* rock-salt MgO, B_Mg-F_O, charge +1, spin 1/2, about Cs symmetry, nucleus: Mg with 6 O at 2.04 to 2.11 Å and 1 B at 2.54 Å, 2.54 Å from the atom with the most spin, mean of 2 alike: DD-PBE0 on HSE06 geometries ²⁵Mg nuclear quadrupole coupling constant -1.38 MHz, net unpaired spin inside the atomic Voronoi polyhedron 0.005 electrons